[r²SCAN+U] ZnPuF5 [C2/c]: n(Zn 3d) per atom summed over filled states = 10, occupied Zn 3d band centre relative to the VBM = -5.58 eV, n(Pu 6d) per atom summed over filled states = 0.9, occupied Pu 6d band centre relative to the VBM = -5.83 eV, n(Pu 5f) per atom summed over filled states = 5.2, occupied Pu 5f band centre relative to the VBM = -0.39 eV
[r2SCAN] CaMgZn11 [C2/m]: L* = 90, redness (a*) = -1, colour coordinate b* = 1, chroma in the CIE L*a*b* colour space = 1
[r2SCAN] CaCu5-type Co5La: n(La 5d) per atom summed over filled states = 2.6, normalized first moment of the occupied La 5d projected density of states about E_F = -2.96 eV, n(La 4f) per atom summed over filled states = 0.2, normalized first moment of the occupied La 4f projected density of states about E_F = -2.11 eV, n(Co 3d) per atom summed over filled states = 7.7, normalized first moment of the occupied Co 3d projected density of states about E_F = -2.77 eV
[r2SCAN] GaPdSc2 [No. 51]: EFG tensor eigenvalue V_zz for Pd = -3.08 ×10²¹ V/m², asymmetry parameter η of the Pd EFG tensor = 0.49, Pd quadrupolar coupling magnitude = 49.1 MHz, highest Pd NQR frequency = 14.1 MHz, EFG tensor eigenvalue V_zz for Ga = 3.05 ×10²¹ V/m², asymmetry parameter η of the Ga EFG tensor = 0.28
[r²SCAN+rVV10] ordered K1.5Na0.5Te [No. 72]: energy above the ground-state hull = 38 meV per atom, cohesive energy (E_coh) = 2.65 eV per atom, density = 2.90 g/cm³, ΔE_f with SOC = -1.163 eV per atom
[r²SCAN shifted to the HSE06 gap] MoDyO4Cl [No. 12] (remark: 4f levels left out): threshold energy for direct absorption of 1 per micrometer = 4.43 eV, calculated optical absorption onset relative to E_g = 0.63 eV, threshold energy for direct absorption of 10 per micrometer = 5.06 eV, absorption coefficient at 589 nm from direct transitions = 0.00 per μm, ideal solar conversion efficiency of a 0.5 micron thick PV cell without phonon-assisted absorption = 0.0 %
[r2SCAN] Zr4PN2S [No. 187]: 450 nm reflectance = 56 %, 550 nm reflectance = 52 %, 633 nm reflectance = 58 %, 650 nm reflectance = 59 %
[r2SCAN] Rh6Sn4B [P63/mmc]: average atomic basin volume of rhodium from Bader analysis = 17.2 Å³, average atomic basin volume of tin from Bader analysis = 19.7 Å³, average atomic basin volume of boron from Bader analysis = 5.9 Å³
[r2SCAN] ScZn3Cs2F12 [No. 166]: real dielectric function ε_1(633 nm) = 1.6, optical dielectric constant (imaginary part, 633 nm) = 0.57
[HSE06] V2Te3 [No. 12]: calculated minimum direct band gap = 0.88 eV
[r²SCAN shifted to the HSE06 gap] BaSiF [No. 166]: refractive index for 589 nm light polarised normal to the c axis = 3.61, refractive index n_c at 589 nm = 3.38
[r²SCAN+rVV10 shifted to the HSE06 gap] ordered NaAlSe1.5S0.5 [No. 5]: long-wavelength limit of the optical refractive index n_∞ = 2.11, high-frequency relative permittivity = 4.43, refractive index at 589 nm = 2.19, double refraction at long wavelengths = 0.055, birefringence value (Δn) at λ = 589 nm = 0.057, Abbe no. = 19
[r2SCAN] Cu2Sb3 [No. 167]: mean Bader effective charge Q_B of Cu = -0.08 e, mean Bader effective charge Q_B of Sb = 0.05 e
[r²SCAN+rVV10] C3H7CdCl2NO2 [No. 33]: pressure coefficient of the band gap dE_g/dP = 15.7 meV/GPa, calculated dE_g/d ln V = -0.32 eV, calculated direct-gap volume deformation potential a_V = -0.32 eV, bulk modulus B = 20.7 GPa
[r2SCAN] AuCr4V5 [No. 123]: n(V 3d) per atom summed over filled states = 3.9, normalized first moment of the occupied V 3d projected density of states about E_F = -1.62 eV, n(Cr 3d) per atom summed over filled states = 5.2, normalized first moment of the occupied Cr 3d projected density of states about E_F = -1.68 eV, n(Au 5d) per atom summed over filled states = 9.6, normalized first moment of the occupied Au 5d projected density of states about E_F = -5.58 eV
[r²SCAN+rVV10] MnTiTe4 [P2/m]: EFG tensor eigenvalue V_zz for Mn = -1.45 ×10²¹ V/m², asymmetry parameter η of the Mn EFG tensor = 0.82, Mn quadrupolar coupling magnitude = 11.6 MHz, highest Mn NQR frequency = 3.15 MHz, EFG tensor eigenvalue V_zz for Ti = -2.17 ×10²¹ V/m², asymmetry parameter η of the Ti EFG tensor = 0.61
[r²SCAN+rVV10 shifted to the HSE06 gap] SnBi3K3S8 [No. 166]: refractive index for 589 nm light polarised normal to the c axis = 2.95, refractive index n_c at 589 nm = 2.57
[r2SCAN] AlPdRuSc [No. 47]: N(E_F) = 0.18 per eV per atom
[HSE06] ordered Ba0.5Ca0.5Se [No. 129]: calculated band-gap energy = 2.69 eV
[r²SCAN+U] PtNiMgO4 [No. 74]: bulk modulus K = 168 GPa
[r2SCAN] Al2Ni9Sb [No. 123]: n(Sb 5p) per atom summed over filled states = 3.5, normalized first moment of the occupied Sb 5p projected density of states about E_F = -5.50 eV
[r²SCAN+rVV10] solid ethanol (C2H6O) [No. 7]: average atomic basin volume of carbon from Bader analysis = 8.8 Å³, average atomic basin volume of hydrogen from Bader analysis = 5.8 Å³, average atomic basin volume of oxygen from Bader analysis = 15.9 Å³
[r2SCAN] Zn4AgPt [No. 12]: N(E_F) = 0.25 per eV per atom
[r²SCAN+U shifted to the HSE06 gap] RuCoF6 [No. 1]: 589 nm refractive index for polarization 31° off the c-axis = 1.77, RI at 589 nm (vibration direction 10° from b) = 1.80, index of refraction at 589 nm along a principal axis tilted 16° from a = 1.85